Computed values

At the PET-MAD-S 1.6 (machine-learned potential) level, delafossite copper scandium oxide (R-3m, rhombohedral) shows a B_0 of 145 GPa.
As measured, Pt (Fm-3m) has a bulk modulus of 276.4 GPa (300 K, Vinet fit, shock compression). At the r2SCAN level, Pt (platinum) shows a B_0 of 273 GPa.